{"compound": "Sc₃Ge₇", "space_group": "Cmmm, no. 65", "system": "(010) surface plane, top layer a half-occupied layer of Ge, then Sc and, on the other side, top layer a half-occupied layer of Ge, then ScGe", "method": "r²SCAN", "mean surface energy [J/m²]": 0.82, "mean tensile surface stress averaged over directions [N/m]": 1.4}
{"compound": "UBa₂Na₂O₂S₄", "space_group": "P1̄, no. 2", "system": "oxygen vacancy defect (Vac(O))", "method": "r2SCAN with HSE06 band edges", "remark": "further charges may be stable", "transition level above valence band (+2/+1) [eV]": 0.46, "transition level below conduction band (+2/+1) [eV]": 2.09, "transition level above valence band (+1/0) [eV]": 1.48, "transition level below conduction band (+1/0) [eV]": 1.08}